{"formula": "Al5 C6 Nb1", "sg": "C2/m", "xc": "optB88-vdW", "remark": "doubtful: it includes the strain energy of another functional's geometry", "E_form [eV/atom]": 0.2}
{"formula": "Pd (palladium)", "sg": "Fd-3m", "case": "(001) facet, 4.8 Å film", "xc": "PBEsol", "electron work function [eV]": 5.0, "measured": "Pd (Fm-3m): work function = 5.12 eV (given as chemical potential of solid metal)"}
{"formula": "Ge1 S1 Se3 Sn1", "sg": "Cm", "case": "isolated sheet, 4 layers", "xc": "revPBE+D3(BJ)", "calculated minimum direct energy gap [eV]": 0.335}
{"formula": "W3MoS2Se6", "sg": "P3m1", "case": "As substituting for S (next to 3 Mo), 1 in 6", "xc": "r²SCAN", "remark": "doubtful", "calculated maximum gap around the Fermi energy [eV]": 0.270}
{"formula": "Cr2 Se4 Zn1", "sg": "Fd-3m", "case": "neutral missing Se atom, 28-atom cell", "xc": "PBE", "remark": "doubtful: the moment doesn't fit the electron count, so bands are partly filled on this k-mesh", "M_tot per cell [μ_B]": 25.79, "largest local spin magnetic moment μ_spin [μ_B]": 3.285}
{"formula": "Al2 Ga1 In1 N4", "sg": "I-4", "case": "(100) facet, 9.1 Å film", "xc": "HSEsol", "E_vac − E_VBM [eV]": 5.3}
{"formula": "Co4 Ge1 Si5 Zr6", "sg": "Cm", "case": "Sc-for-Zr substitution (site 6 of 6), 8.33% Sc", "xc": "PBEsol", "a-axis lattice constant [Å]": 9.909, "lattice constant b [Å]": 3.832, "lattice parameter c [Å]": 12.90, "average distance from the impurity site to the 15 nearest atoms [Å]": 3.054, "relative change in volume per atom [%]": 0.001}
{"formula": "Li2MgPb", "sg": "P63/mmc", "case": "(0001) surface, 4.3 Å film", "xc": "PBE", "E_vac − E_CBM [eV]": 2.3}
{"formula": "In1 S1 Se2 Y1", "sg": "R3m", "xc": "PET-OMat-S+D3(BJ) (machine-learned potential)", "atomic volume [Å^3/atom]": 26}
{"formula": "S1 Se1 Sn1", "sg": "Imma", "case": "(110) facet, 10.6 Å film", "xc": "r²SCAN", "E_vac − E_CBM [eV]": 5.2}
{"formula": "Ge2 Nb1 Si2 W1", "sg": "Cm", "case": "(010) facet, 8.2 Å film", "xc": "PBEsol", "average nearest-neighbor distance [Å]": 2.591, "separation of the film's two opposite outermost atomic planes [Å]": 6.690, "shortest interatomic distance d_min [Å]": 2.514}
{"formula": "Ga4 In1 Sb5", "sg": "R3m", "xc": "PET-OMAD-S+D3(BJ) (machine-learned potential)", "atomic volume [Å^3/atom]": 29}
{"formula": "Ge5 Sn1", "sg": "I-4m2", "case": "(100) facet, 4.1 Å film, hydrogen-capped", "xc": "MACE-MPA-0 (machine-learned potential)", "surface formation energy with respect to the bulk and H2 molecules [J/m²]": 0.297}
{"formula": "TiSi2-type titanium digermanide", "case": "(010) facet, 8.5 Å film", "xc": "r2SCAN+rVV10", "remark": "doubtful: it includes the strain energy of another functional's geometry", "γ_surf [J/m²]": 1.6}
{"formula": "ZnSiN2 (zinc silicon nitride)", "sg": "R3m", "case": "(11-20) facet, 6.1 Å film", "xc": "PBE+D3(BJ)", "E_vac − E_VBM [eV]": 5.6}
{"formula": "Cd2 Pb2 Se5 Sn2 Te1", "sg": "Cm", "xc": "PET-OMat-S (machine-learned potential)", "atomic volume [Å^3/atom]": 28}
{"formula": "rutile VO2", "sg": "P42/mnm", "case": "(100) surface, 9.1 Å film", "xc": "PBE", "density of states within about 0.2 eV of the Fermi energy [states/eV per atom]": 0.388, "spin polarisation in the vicinity of the Fermi level [%]": 99.07, "largest local spin magnetic moment μ_spin [μ_B]": 1.335}
{"formula": "Al1 In2 P2 Sb1", "sg": "Imm2", "case": "(010) facet, 8.6 Å film", "xc": "LDA", "E_vac − E_VBM [eV]": 4.8}
{"formula": "MgTiO3 (magnesium titanate)", "case": "isolated sheet", "xc": "PBEsol", "E_vac − E_CBM [eV]": 1.7}
{"formula": "Cd3 Mg3 Se1 Te5", "sg": "Cm", "xc": "HSE06@PBE", "calculated energy gap [eV]": 2.2}
{"formula": "RuAl2", "sg": "P4/mmm", "case": "neutral Ru vacancy, 24-atom cell", "xc": "PBEsol", "density of states within about 0.4 eV of the Fermi energy [states/eV per atom]": 0.376}
{"formula": "Pb5SSe2Te2", "sg": "R3m", "case": "(010) surface, 6.6 Å film", "xc": "LDA", "remark": "doubtful: it includes the strain energy of another functional's geometry", "γ_surf [J/m²]": 0.5}
{"formula": "YB12 (yttrium dodecaboride)", "sg": "Fm-3m", "case": "(001) facet, 3.7 Å film", "xc": "LDA", "density of states within about 0.2 eV of the Fermi energy [states/eV per atom]": 0.378}
{"formula": "Hg2 I1 Na1 S1", "sg": "P4/mmm", "xc": "HSE06", "calculated energy gap [eV]": 0.0}
{"formula": "Fe5 Ni4 Pt1", "sg": "P4/mmm", "case": "(110) facet, 7.2 Å film", "xc": "PBEsol", "γ_surf [J/m²]": 2.6}
{"formula": "Al2 As1 Ga2 Sb3", "sg": "Cm", "xc": "PBEsol", "bulk modulus B0 [GPa]": 57}
{"formula": "CdMgZnO3", "sg": "Cm", "xc": "PBE", "density [g/cc]": 5.045, "average nearest-neighbor distance [Å]": 2.029, "a-axis lattice constant [Å]": 12.49, "lattice constant b [Å]": 3.392, "lattice parameter c [Å]": 8.002, "conventional-cell β [°]": 103.8}
{"formula": "YAlO3", "sg": "Pnma", "case": "(100) surface, 10.7 Å film", "xc": "PBEsol", "E_vac − E_VBM [eV]": 6.3}
{"formula": "Ta2O5 (tantalum pentoxide)", "sg": "Pmmn", "case": "(010) facet, 6.6 Å film", "xc": "PBE", "E_vac − E_CBM [eV]": 3.7, "measured": "Ta2O5 (phase not stated): electron affinity = 3.2 eV"}
{"formula": "CuAu-type InGaP2", "xc": "PW91", "remark": "doubtful: it includes the strain energy of another functional's geometry", "mixing enthalpy with respect to F-43m InP and F-43m GaP [meV per atom]": 25.11}
{"formula": "Mo2 S1 Se7 W2", "sg": "P3m1", "case": "neutral S self-interstitial, 36-atom cell, from the pure elements", "xc": "PBE+D3(BJ)", "E_f [eV]": 1.5}
{"formula": "Sb2 Se2 Te1", "sg": "R3m", "case": "isolated sheet, 1 layer", "xc": "HSE06", "remark": "doubtful", "E_vac − E_VBM [eV]": 5.2}